Calculated properties

compound & system & functional & remark & result \\
\hline
polar orthorhombic (Pca21) HfO2 with Al on 6.25% of the cation sites and compensating vacancies on 1.56% of the O sites, with the dopants filling adjacent cation planes in turn, normal to the polar phase's b axis & stress-free, Hf30Al2O63 cell, single domain, axis 1 the long one and 3 along the polarization as counted from fluorite & r2SCAN meta-GGA & not checked against measurements & piezoelectric constant d33 -2.6 pm/V; piezoelectric constant d31 -8.0 pm/V; piezoelectric constant d32 -0.7 pm/V; piezoelectric constant d15 -6.7 pm/V; piezoelectric constant d24 7.2 pm/V; piezoelectric constant d33,f of a clamped film (along c) -4.27 pm/V \\
polar orthorhombic (Pca21) ZrO2 with Sn on 3.12% of the cation sites and uncompensated vacancies on 3.12% of the O sites & stress-free, one quasi-random Zr31SnO62 cell, single domain, axis 1 the long one and 3 along the polarization as counted from fluorite & r2SCAN meta-GGA & not checked against measurements & piezoelectric constant d33 -2.3 pm/V; piezoelectric constant d31 -4.4 pm/V; piezoelectric constant d32 -4.0 pm/V; piezoelectric constant d15 -5.9 pm/V; piezoelectric constant d24 9.1 pm/V; piezoelectric constant d33,f of a clamped film (along c) -4.79 pm/V \\
HfO2 (polar orthorhombic, Pca2_1) co-doped with Gd on 6.25% and Si on 3.12% of cation sites, with charge-compensating vacancies on 1.56% of the O sublattice & unstressed, one Hf29Gd2SiO63 special quasi-random structure, single-domain, long axis labelled 1, positive 3 along the polarization relative to the fluorite parent phase & DFT-LDA & not checked against measurements & piezoelectric constant d33 -1.1 pm/V; piezoelectric constant d31 1.1 pm/V; piezoelectric constant d32 -2.1 pm/V; piezoelectric constant d15 5.1 pm/V; piezoelectric constant d24 14.7 pm/V; piezoelectric constant d33,f of a clamped film (along c) -1.53 pm/V \\
Lu-doped wurtzite Al0.83Sc0.17N with Lu on 16.7% of cation sites & unstressed single-domain crystal, disorder represented by a single Al32Sc8Lu8N48 quasirandom cell & DFT-LDA & the same calculation in r2SCAN+rVV10 missed its lab check & piezoelectric constant d33 24.4 pm/V; piezoelectric constant d31 -9.2 pm/V; piezoelectric constant d15 -3.2 pm/V; piezoelectric constant d33,f of a clamped film (along c) 12.18 pm/V \\